Computed values

LaRh2Si2 in I4/mmm by r²SCAN → r2SCAN resistivity of a square wire of width 8 nm at room temperature, including any spin-orbit correction 23.8 micro-ohm cm, r2SCAN Drude scattering time τ of electrons at room temperature, including any SOC correction 12.1 fs, phonon-limited resistivity at 77 K from the Ziman formula (r2SCAN, including any spin-orbit correction) 3.23 micro-ohm cm, Drude plasma frequency from r2SCAN, SOC-corrected where applicable 4.10 eV, d ln ρe-ph/dT at room temperature (r2SCAN, SOC-corrected where applicable) 0.380 % per K, resistivity anisotropy ρ_max/ρ_min (r2SCAN, with any spin-orbit correction) 2.14
MoPd3 in R-3m by r²SCAN → r2SCAN resistivity of a square wire of width 8 nm at room temperature, including any spin-orbit correction 17.9 micro-ohm cm, r2SCAN Drude scattering time τ of electrons at room temperature, including any SOC correction 6.8 fs, phonon-limited resistivity at 77 K from the Ziman formula (r2SCAN, including any spin-orbit correction) 2.94 micro-ohm cm, Drude plasma frequency from r2SCAN, SOC-corrected where applicable 6.74 eV, d ln ρe-ph/dT at room temperature (r2SCAN, SOC-corrected where applicable) 0.352 % per K, resistivity anisotropy ρ_max/ρ_min (r2SCAN, with any spin-orbit correction) 2.61
Ag4Zn3 in I4/mmm by r²SCAN → r2SCAN resistivity of a square wire of width 8 nm at room temperature, including any spin-orbit correction 14.2 micro-ohm cm, r2SCAN Drude scattering time τ of electrons at room temperature, including any SOC correction 13.1 fs, phonon-limited resistivity at 77 K from the Ziman formula (r2SCAN, including any spin-orbit correction) 1.00 micro-ohm cm, Drude plasma frequency from r2SCAN, SOC-corrected where applicable 8.66 eV, d ln ρe-ph/dT at room temperature (r2SCAN, SOC-corrected where applicable) 0.346 % per K, resistivity anisotropy ρ_max/ρ_min (r2SCAN, with any spin-orbit correction) 1.20
Ti3GaC in Cmcm, spin-orbit: if heavy by r²SCAN → r2SCAN resistivity of a square wire of width 8 nm at room temperature, including any spin-orbit correction 21.4 micro-ohm cm
NbMoGaC in P6_3mc, spin-orbit: if heavy by r²SCAN → r2SCAN resistivity of a square wire of width 8 nm at room temperature, including any spin-orbit correction 37.3 micro-ohm cm
LaMg4Ag2 in P4_2/mnm by r²SCAN → r2SCAN resistivity of a square wire of width 8 nm at room temperature, including any spin-orbit correction 32.5 micro-ohm cm, r2SCAN Drude scattering time τ of electrons at room temperature, including any SOC correction 13.6 fs, phonon-limited resistivity at 77 K from the Ziman formula (r2SCAN, including any spin-orbit correction) 5.21 micro-ohm cm, Drude plasma frequency from r2SCAN, SOC-corrected where applicable 3.68 eV, d ln ρe-ph/dT at room temperature (r2SCAN, SOC-corrected where applicable) 0.352 % per K, resistivity anisotropy ρ_max/ρ_min (r2SCAN, with any spin-orbit correction) 1.66
Sr3ZnIn in Cmcm by r²SCAN → r2SCAN resistivity of a square wire of width 8 nm at room temperature, including any spin-orbit correction 80.4 micro-ohm cm, r2SCAN Drude scattering time τ of electrons at room temperature, including any SOC correction 11.8 fs, phonon-limited resistivity at 77 K from the Ziman formula (r2SCAN, including any spin-orbit correction) 15.96 micro-ohm cm, Drude plasma frequency from r2SCAN, SOC-corrected where applicable 2.42 eV, d ln ρe-ph/dT at room temperature (r2SCAN, SOC-corrected where applicable) 0.340 % per K, resistivity anisotropy ρ_max/ρ_min (r2SCAN, with any spin-orbit correction) 1.28
ScRuZn2 in I4/mmm by r²SCAN → r2SCAN resistivity of a square wire of width 8 nm at room temperature, including any spin-orbit correction 24.3 micro-ohm cm, r2SCAN Drude scattering time τ of electrons at room temperature, including any SOC correction 12.5 fs, phonon-limited resistivity at 77 K from the Ziman formula (r2SCAN, including any spin-orbit correction) 2.58 micro-ohm cm, Drude plasma frequency from r2SCAN, SOC-corrected where applicable 5.08 eV, d ln ρe-ph/dT at room temperature (r2SCAN, SOC-corrected where applicable) 0.359 % per K, resistivity anisotropy ρ_max/ρ_min (r2SCAN, with any spin-orbit correction) 1.42
SrPdIn2 in Cmcm by r²SCAN → r2SCAN resistivity of a square wire of width 8 nm at room temperature, including any spin-orbit correction 31.7 micro-ohm cm, τ_Drude(300 K) 11.9 fs, phonon-limited resistivity at 77 K from the Ziman formula (r2SCAN, including any spin-orbit correction) 4.50 micro-ohm cm, Drude plasma frequency calculated with r2SCAN 4.38 eV, d ln ρe-ph/dT at room temperature (r2SCAN, SOC-corrected where applicable) 0.344 % per K, resistivity anisotropy ρ_max/ρ_min (r2SCAN, with any spin-orbit correction) 1.73
TiV2C3 in C2/m by r²SCAN → r2SCAN resistivity of a square wire of width 8 nm at room temperature, including any spin-orbit correction 45.4 micro-ohm cm, r2SCAN Drude scattering time τ of electrons at room temperature, including any SOC correction 6.1 fs, phonon-limited resistivity at 77 K from the Ziman formula (r2SCAN, including any spin-orbit correction) 3.28 micro-ohm cm, Drude plasma frequency from r2SCAN, SOC-corrected where applicable 4.55 eV, d ln ρe-ph/dT at room temperature (r2SCAN, SOC-corrected where applicable) 0.443 % per K, resistivity anisotropy ρ_max/ρ_min (r2SCAN, with any spin-orbit correction) 1.34
ScZrN2 in P4/mmm by r²SCAN → r2SCAN resistivity of a square wire of width 8 nm at room temperature, including any spin-orbit correction 19.8 micro-ohm cm, r2SCAN Drude scattering time τ of electrons at room temperature, including any SOC correction 10.3 fs, phonon-limited resistivity at 77 K from the Ziman formula (r2SCAN, including any spin-orbit correction) 0.56 micro-ohm cm, Drude plasma frequency from r2SCAN, SOC-corrected where applicable 6.65 eV, d ln ρe-ph/dT at room temperature (r2SCAN, SOC-corrected where applicable) 0.482 % per K, resistivity anisotropy ρ_max/ρ_min (r2SCAN, with any spin-orbit correction) 1.09
Y2GeAs in Cmcm by r²SCAN → r2SCAN resistivity of a square wire of width 8 nm at room temperature, including any spin-orbit correction 57.7 micro-ohm cm, r2SCAN Drude scattering time τ of electrons at room temperature, including any SOC correction 11.1 fs, phonon-limited resistivity at 77 K from the Ziman formula (r2SCAN, including any spin-orbit correction) 10.06 micro-ohm cm, Drude plasma frequency from r2SCAN, SOC-corrected where applicable 2.80 eV, d ln ρe-ph/dT at room temperature (r2SCAN, SOC-corrected where applicable) 0.354 % per K, resistivity anisotropy ρ_max/ρ_min 2.11
YCoGe2 in Cmcm by r²SCAN → r2SCAN resistivity of a square wire of width 8 nm at room temperature, including any spin-orbit correction 22.2 micro-ohm cm, r2SCAN Drude scattering time τ of electrons at room temperature, including any SOC correction 10.8 fs, phonon-limited resistivity at 77 K from the Ziman formula (r2SCAN, including any spin-orbit correction) 3.48 micro-ohm cm, Drude plasma frequency from r2SCAN, SOC-corrected where applicable 4.65 eV, d ln ρe-ph/dT at room temperature (r2SCAN, SOC-corrected where applicable) 0.359 % per K, resistivity anisotropy ρ_max/ρ_min (r2SCAN, with any spin-orbit correction) 4.29
CaScPd2 in P4/mmm by r²SCAN → r2SCAN resistivity of a square wire of width 8 nm at room temperature, including any spin-orbit correction 14.5 micro-ohm cm, τ_Drude(300 K) 17.0 fs, phonon-limited resistivity at 77 K from the Ziman formula (r2SCAN, including any spin-orbit correction) 1.78 micro-ohm cm, Drude plasma frequency calculated with r2SCAN 5.62 eV, d ln ρe-ph/dT at room temperature (r2SCAN, SOC-corrected where applicable) 0.350 % per K, resistivity anisotropy ρ_max/ρ_min (r2SCAN, with any spin-orbit correction) 1.04
LaZnC in C2/m by r²SCAN → r2SCAN resistivity of a square wire of width 8 nm at room temperature, including any spin-orbit correction 67.9 micro-ohm cm, r2SCAN Drude scattering time τ of electrons at room temperature, including any SOC correction 4.7 fs, phonon-limited resistivity at 77 K from the Ziman formula (r2SCAN, including any spin-orbit correction) 13.35 micro-ohm cm, Drude plasma frequency from r2SCAN, SOC-corrected where applicable 3.69 eV, temperature coefficient of the phonon-limited resistivity at room temperature 0.366 % per K, resistivity anisotropy ρ_max/ρ_min (r2SCAN, with any spin-orbit correction) 3.04
Y6P5 in C2/m by r²SCAN → r2SCAN resistivity of a square wire of width 8 nm at room temperature, including any spin-orbit correction 59.4 micro-ohm cm, r2SCAN Drude scattering time τ of electrons at room temperature, including any SOC correction 31.8 fs, phonon-limited resistivity at 77 K from the Ziman formula (r2SCAN, including any spin-orbit correction) 2.57 micro-ohm cm, Drude plasma frequency from r2SCAN, SOC-corrected where applicable 2.56 eV, d ln ρe-ph/dT at room temperature (r2SCAN, SOC-corrected where applicable) 0.390 % per K, resistivity anisotropy ρ_max/ρ_min 1.20
DyNi4P2 in P42/mnm by r²SCAN → r2SCAN resistivity of a square wire of width 8 nm at room temperature, including any spin-orbit correction 49.5 micro-ohm cm, r2SCAN Drude scattering time τ of electrons at room temperature, including any SOC correction 14.2 fs, phonon-limited resistivity at 77 K from the Ziman formula (r2SCAN, including any spin-orbit correction) 5.96 micro-ohm cm, Drude plasma frequency from r2SCAN, SOC-corrected where applicable 2.65 eV, d ln ρe-ph/dT at room temperature (r2SCAN, SOC-corrected where applicable) 0.383 % per K, resistivity anisotropy ρ_max/ρ_min (r2SCAN, with any spin-orbit correction) 1.59
LaPd4In2 in I4/mmm by r²SCAN → r2SCAN resistivity of a square wire of width 8 nm at room temperature, including any spin-orbit correction 25.5 micro-ohm cm, τ_Drude(300 K) 11.4 fs, phonon-limited resistivity at 77 K from the Ziman formula (r2SCAN, including any spin-orbit correction) 3.23 micro-ohm cm, Drude plasma frequency calculated with r2SCAN 5.25 eV, d ln ρe-ph/dT at room temperature (r2SCAN, SOC-corrected where applicable) 0.345 % per K, resistivity anisotropy ρ_max/ρ_min (r2SCAN, with any spin-orbit correction) 1.14
La3Cu4Ga4 in Immm by r²SCAN → r2SCAN resistivity of a square wire of width 8 nm at room temperature, including any spin-orbit correction 76.0 micro-ohm cm, r2SCAN Drude scattering time τ of electrons at room temperature, including any SOC correction 4.3 fs, phonon-limited resistivity at 77 K from the Ziman formula (r2SCAN, including any spin-orbit correction) 17.57 micro-ohm cm, Drude plasma frequency from r2SCAN, SOC-corrected where applicable 3.72 eV, d ln ρe-ph/dT at room temperature (r2SCAN, SOC-corrected where applicable) 0.343 % per K, resistivity anisotropy ρ_max/ρ_min 2.04
Sc5AsSe5 in C2/m by r²SCAN → r2SCAN resistivity of a square wire of width 8 nm at room temperature, including any spin-orbit correction 39.3 micro-ohm cm, r2SCAN Drude scattering time τ of electrons at room temperature, including any SOC correction 14.4 fs, electron-phonon resistivity at 77 K in the Ziman approximation 3.38 micro-ohm cm, Drude plasma frequency from r2SCAN, SOC-corrected where applicable 3.46 eV, d ln ρe-ph/dT at room temperature (r2SCAN, SOC-corrected where applicable) 0.378 % per K, resistivity anisotropy ρ_max/ρ_min (r2SCAN, with any spin-orbit correction) 1.43
Nb2B3 in Cmcm by r²SCAN → r2SCAN resistivity of a square wire of width 8 nm at room temperature, including any spin-orbit correction 18.5 micro-ohm cm, r2SCAN Drude scattering time τ of electrons at room temperature, including any SOC correction 12.8 fs, phonon-limited resistivity at 77 K from the Ziman formula (r2SCAN, including any spin-orbit correction) 0.83 micro-ohm cm, Drude plasma frequency from r2SCAN, SOC-corrected where applicable 5.67 eV, d ln ρe-ph/dT at room temperature (r2SCAN, SOC-corrected where applicable) 0.458 % per K, resistivity anisotropy ρ_max/ρ_min 1.82
Nb2Co3Si in P6_3/mmc by r²SCAN → r2SCAN resistivity of a square wire of width 8 nm at room temperature, including any spin-orbit correction 120.2 micro-ohm cm, r2SCAN Drude scattering time τ of electrons at room temperature, including any SOC correction 4.3 fs, electron-phonon resistivity at 77 K in the Ziman approximation 21.03 micro-ohm cm, Drude plasma frequency from r2SCAN, SOC-corrected where applicable 3.05 eV, d ln ρe-ph/dT at room temperature (r2SCAN, SOC-corrected where applicable) 0.358 % per K, resistivity anisotropy ρ_max/ρ_min (r2SCAN, with any spin-orbit correction) 1.19
Y5SeS5 in C2/m by r²SCAN → r2SCAN resistivity of a square wire of width 8 nm at room temperature, including any spin-orbit correction 34.6 micro-ohm cm, r2SCAN Drude scattering time τ of electrons at room temperature, including any SOC correction 9.3 fs, phonon-limited resistivity at 77 K from the Ziman formula (r2SCAN, including any spin-orbit correction) 4.21 micro-ohm cm, Drude plasma frequency from r2SCAN, SOC-corrected where applicable 4.31 eV, d ln ρe-ph/dT at room temperature (r2SCAN, SOC-corrected where applicable) 0.366 % per K, resistivity anisotropy ρ_max/ρ_min (r2SCAN, with any spin-orbit correction) 1.85
Ca3Ga4 in Immm by r²SCAN → r2SCAN resistivity of a square wire of width 8 nm at room temperature, including any spin-orbit correction 40.5 micro-ohm cm, r2SCAN Drude scattering time τ of electrons at room temperature, including any SOC correction 8.5 fs, phonon-limited resistivity at 77 K from the Ziman formula (r2SCAN, including any spin-orbit correction) 8.75 micro-ohm cm, Drude plasma frequency from r2SCAN, SOC-corrected where applicable 3.50 eV, d ln ρe-ph/dT at room temperature (r2SCAN, SOC-corrected where applicable) 0.352 % per K, resistivity anisotropy ρ_max/ρ_min 3.97